Simulation summary

Y2Ta2WGe4 (P21/c, monoclinic); DFT (r2SCAN); modulus of elasticity in shear 99 GPa; tensile modulus 244 GPa
NiFeZr8Ru7Te8 (F-43m, cubic); r2SCAN+rVV10; density ρ 8.71 g/cc; energy relative to the most stable decomposition products 119 meV/atom; atomization energy per atom 5.66 eV per atom
Na8SrZnW2N8 (C2, monoclinic); an optimally tuned hybrid (PBE-based); tuned short-range exact-exchange admixture 18.2 %; spread of the WF selected for tuning 4.26 Å²
TlInF4 (C2/c, monoclinic); hybrid DFT (HSE06); theoretical VBM–CBM gap 4.0 eV
Hg3Zn3Se4S2 (I-42d, tetragonal); DFT (r2SCAN); magnetic moment 0.0 μB/atom
Cu3Be2Ga3Te8 (P-4, tetragonal); r2SCAN+rVV10; bulk modulus B0 59 GPa
lanthana (La2O3) (P63mc, hexagonal); DFT (r2SCAN); theoretical minimum direct band gap 4.14 eV; vs experiment: La2O3 (C-form, Ia-3): optical gap = 5.6 eV (film, onset of strong absorption, UV absorption edge)
CsNaMnAs2O6 (P21); r2SCAN+U; energy relative to the most stable decomposition products 33 meV/atom
Bi4O7 (P-1, triclinic), (110) slab, slab: large; the study of adsorption in HSE06 (starting from r2SCAN's structures); H adsorption energy (HSE06) -1.19 eV
MgSi7P2 (I-4m2, tetragonal), neutral Mg vacancy; DFT (r2SCAN); total magnetic moment change ΔM upon vacancy formation 0.00 Bohr magnetons
beryllium carbonate (BeCO3) (R-3, rhombohedral), (11-20) slab; r2SCAN+rVV10; surface energy γ 0.6 J/m²
NaMgZn2InS5 (P21/m); hybrid DFT (HSE06); theoretical minimum direct band gap 2.71 eV
Ba7In4HfTa4O24 (R3m, rhombohedral); DFT (r2SCAN); energy relative to the most stable decomposition products 27 meV/atom; atomization energy per atom 6.24 eV per atom
Sr3ONF (P21/m, monoclinic); hybrid DFT (HSE06); theoretical minimum direct band gap 2.73 eV; theoretical fundamental gap including spin–orbit effects 2.72 eV; density ρ 4.72 g/cc; energy relative to the most stable decomposition products 11 meV/atom
K7Mo3O13 (Cmc21, orthorhombic); r2SCAN+U; V/N 22 Å³/atom
Mg38GeO40 (P2/m, monoclinic); hybrid DFT (HSE06); V/N 9 Å³/atom